1. Ba2RuO2Se2(010) (space group C2/m, No. 12), 6.0-Å-thick slab: DFT-r2SCAN (remark: doubtful) E_vac − EF 3.04 eV
2. Sr3Al2Ge4(110) (space group C2/m, No. 12), 7.9-Å-thick slab: DFT-HSE06 electron affinity 2.87 eV
3. Y3Pd2Sn3(10-10) (space group P-62m, No. 189), 19.6-Å-thick slab: DFT (LDA) (remark: doubtful: it includes the strain energy of another functional's geometry) surface energy σ 1.51 J m⁻²
4. Nb5Pd4As4, (110)-oriented film, around 7 Å in thickness: DFT (LDA) average DOS within approximately ±0.2 eV of the Fermi level 0.462 states/eV per atom
5. Cs3RbK2Sb2(11-20) (space group P3m1, No. 156), 15.4-Å-thick slab: DFT-HSE06 calculated band gap Eg 0.54 eV
6. BaSbO2Cl(100) (space group Cmcm, No. 63), 8.7-Å-thick slab: sX-LDA IP 6.42 eV
7. RuCoNi2Al4 (space group P4/mmm, No. 123), neutral antisite Al on the Co sublattice (Al_Co), 32 atoms/cell: DFT-r2SCAN average DOS within approximately ±0.4 eV of the Fermi level 0.286 states/eV per atom, spin polarisation near the Fermi level 7.60 %, total magnetization of the cell 3.691 Bohr magnetons, maximum local spin moment 1.109 Bohr magnetons
8. Sc2NO(001) (space group C2/c, No. 15), 8.9-Å-thick slab: DFT-r2SCAN average DOS within approximately ±0.2 eV of the Fermi level 0.301 states/eV per atom
9. B2 MnPd (space group Pm-3m, No. 221), Ag-for-Mn substitution (Ag_Mn), doped with 25% silver: DFT-PBEsol (remark: not the ground state) average DOS within approximately ±0.4 eV of the Fermi level 0.417 states/eV per atom, spin polarisation near the Fermi level -29.77 %, total magnetization of the cell 13.35 Bohr magnetons, maximum local spin moment 3.988 Bohr magnetons
10. Ge3S2I2 (space group C2/m): rVV10 lowest Γ-point phonon frequency excluding acoustic modes (imaginary reported as negative) -83.22 cm⁻¹
11. In2Ta2CO7 (space group P-1), close pair: DFT-r2SCAN shortest C–C distance 1.373 Å
12. Ta4NbC5, (001)-oriented film, around 9 Å in thickness: DFT-PBEsol (remark: doubtful) average DOS within approximately ±0.2 eV of the Fermi level 0.313 states/eV per atom